According to Boltzmann equation in r2SCAN+U, manganese tellurite (Pnma, no. 62) has a proportion of κ_lat due to intermode phonon tunnelling at room temperature (Boltzmann transport, r²SCAN+U) of 19.05 % and a mean phonon Γ/ω at room temperature (r2SCAN+U BTE) of 4.35 %.
According to HSE06, Zn2SnSiP4 (I-4) has a V/N of 20.9 Å³/atom.
At the r2SCAN level, Ga2VO4 (Imma) shows a V/N of 10.4 Å³/atom.
According to r2SCAN, the (111) surface of MnAl3 (Pm-3m) has a vacuum work function of 4.22 eV.
According to r2SCAN, WMn2Ni9 (P4/mmm) has a ΔE_f of -0.14 eV atom⁻¹.
According to r2SCAN+rVV10, Nb4TaSr2O9 (P4/mmm, no. 123) has a B_0 of 204 GPa.
According to phonons at Γ and the response to a field (r2SCAN), BiGa2S4 (P4/nnc) has a total (electronic + ionic) dielectric constant passed to AMSET of 14.6 and an effective energy of the polar optical phonons of 28 meV.
At the r2SCAN level, PbPt2Sc5 (I4/mcm, no. 140) (spin-unpolarized) shows a crystallographic density D_x of 7.92 g/cc, an energy of cohesion of 5.19 eV atom⁻¹ and a total density of states (TDOS) at E_F of 1.237 per eV per atom.
According to r2SCAN, Sc3Er2S6 (C2/m, no. 12) has a B_0 of 86 GPa.
At the r2SCAN with independent particles and HSE06's gap, where absorption reaches 1 per μm level, rock-salt calcium oxide (remark: by direct transitions alone, 0.42 eV above the indirect gap) shows an absorption onset (α = 1 μm⁻¹) of 5.73 eV.
According to r2SCAN+rVV10, ZnNdCsTe3 (Cmcm, no. 63) has a modulus of rigidity of 13 GPa and a Young's modulus E of 31 GPa.
At the r2SCAN level, AlMg2CuTe4 (I-42m, no. 121) shows a lattice thermal conductivity κ_a at room temperature from r2SCAN BTE calculations of 7.26 W/(m K), a r2SCAN lattice thermal conductivity κ_L in the b direction at room temperature from the phonon Boltzmann equation of 7.26 W/(m K), a κ_L along c at room temperature (r2SCAN-BTE) of 6.65 W/(m K), a phonon mean free path at 50% cumulative lattice thermal conductivity at room temperature (BTE, r2SCAN) of 140.1 nm, an isotope-pure κ_ph at room temperature, averaged over directions (BTE, r2SCAN) of 7.23 W/(m K) and a relative weight of four-phonon processes in the scattering of heat-conducting phonons at room temperature (r2SCAN Boltzmann transport) of 18.0 %.
According to Boltzmann equation in r2SCAN, VLi3S4 (P-43m, no. 215) has a fraction of the phonon thermal conductivity carried by interband tunneling at room temperature (r2SCAN BTE) of 6.57 %, a κ_L,max/κ_L,min at room temperature (r2SCAN, BTE) of 1.00, a smallest principal value of the lattice thermal conductivity tensor at room temperature from the Boltzmann transport equation with r²SCAN of 2.53 W/(m K), an average frequency-normalised phonon linewidth at room temperature (Boltzmann transport, r2SCAN) of 4.37 % and a lattice thermal conductivity (κ_xx + κ_yy + κ_zz)/3 at room temperature in r2SCAN of 2.53 W/(m K).
According to AMSET without the carriers' screening of phonons (r2SCAN's bands fitted to HSE06's, with spin-orbit coupling), wolframite-type magnesium tungstate has a hole mobility at 900 K (AMSET) of 0.0 cm²/Vs, a (S²σ)_max for hole doping (AMSET, T = 900 K) of 2.6 μW/(cm K²), a Seebeck coefficient calculated with AMSET at 900 K and a hole concentration of 10¹⁹ cm⁻³ of 642 μV K⁻¹, a figure of merit zT at 900 K and optimal hole doping, using an assumed value of κ_l of 0.23, an AMSET hole mobility along the second-best axis at 900 K of 0.0 cm²/Vs and a polar optical phonon scattering rate of holes in the pure crystal at 900 K of 980.3 per ps.
According to r2SCAN, BaTe4O9 (C2/c) has a r2SCAN-calculated ε_inf of 4.07.
At the G0W0 with spin-orbit coupling level, CdHgSeS (I212121, no. 24) shows a calculated energy gap of 0.76 eV.
At the strained cells' levels (r2SCAN, without spin-orbit coupling) level, ZnAg2SiTe4 (I-4, no. 82) shows a deformation potential Ξ of the conduction band of 5.1 eV.
At the Boltzmann equation in r2SCAN level, ZnCdSeS (R3m, no. 160) shows a fraction of the phonon thermal conductivity carried by interband tunneling at room temperature (r2SCAN BTE) of 0.76 %, a κ_L,max/κ_L,min at room temperature (r2SCAN, BTE) of 1.11, a smallest principal value of the lattice thermal conductivity tensor at room temperature from the Boltzmann transport equation with r²SCAN of 9.57 W/(m K), an average frequency-normalised phonon linewidth at room temperature (Boltzmann transport, r2SCAN) of 1.13 % and a lattice thermal conductivity (κ_xx + κ_yy + κ_zz)/3 at room temperature in r2SCAN of 10.29 W/(m K).
According to r2SCAN, AgCoF6 (P-1) has a formation energy with respect to competing phases of -17 meV per atom.
At the HSE06 level, cobalt aluminate (Fd-3m, no. 227) (remark: without scattering by spins) shows a lattice thermal conductivity along the a axis at room temperature from the Boltzmann transport equation with HSE06 of 30.96 W/(m K), a lattice thermal conductivity along the b axis at room temperature from the Boltzmann transport equation with HSE06 of 30.96 W/(m K), a lattice thermal conductivity along the c axis at room temperature (BTE, HSE06) of 30.96 W/(m K), an average lattice thermal conductivity without isotope scattering at room temperature from the Boltzmann transport equation using HSE06 of 31.02 W/(m K) and a BTE-calculated κ_latt in the direction of easiest heat flow at room temperature (DFT-HSE06) of 30.96 W/(m K).
According to r2SCAN, InPt7Ge2 (I4/mmm, no. 139) has a B_0 of 208 GPa.
At the r2SCAN+rVV10 level, HgMg3S4 (P-43m, no. 215) shows a modulus of rigidity of 19 GPa and a Young's modulus E of 50 GPa.
At the r2SCAN level, Ti4ScN6 (Cmcm, no. 63) shows a ΔE_f of -1.84 eV atom⁻¹.
At the r2SCAN level, YTa2N4 (Cmcm) shows a modulus of rigidity of 165 GPa and a Young's modulus E of 410 GPa.